DFT results

CaMg2Bi2 [P-3m1]
functional: PBEsol
lowest optical phonon frequency at Γ (imaginary shown as negative): 57.22 1/cm

K2AgBiSb2 [P-4m2]
functional: PBEsol
remark: doubtful
DOS near EF (about ±0.2 eV): 0.145 states/eV per atom

cubic cadmium telluride, -3% biaxial (001) strain at constant perpendicular cell length
functional: SevenNet-0 (machine-learned potential)
energy relative to the unstrained structure: 15.90 meV atom⁻¹
average in-plane stress (σxx + σyy)/2 (tensile > 0): -2.481 GPa

ScIn2GaO6 [R3], +0.75% biaxial strain in the (0001) plane
functional: MACE-MPA-0 (machine-learned potential)
energy relative to the unstrained structure: 1.309 meV atom⁻¹
average in-plane stress (σxx + σyy)/2 (tensile > 0): 2.352 GPa